MoCu<sub>3</sub>AsSe<sub>3</sub> (space group Pma2) by r²SCAN → high-frequency dielectric constant ε<sub>∞</sub> (r2SCAN) 8.68
GaAg<sub>2</sub>BSe<sub>4</sub> (space group I-4) by HSE → net magnetization 0.00 μ_B/atom
Cu<sub>6</sub>P<sub>2</sub>Se<sub>5</sub>S<sub>3</sub> (space group Pm) by r²SCAN → calculated density 5.08 g/cc, signed distance to the hull of all other phases (positive above) 1 meV/atom
Be<sub>2</sub>BaN<sub>2</sub> (space group I4/mcm) by r²SCAN → calculated density 4.53 g/cc, signed distance to the hull of all other phases (positive above) -109 meV/atom, energy of cohesion 4.99 eV per atom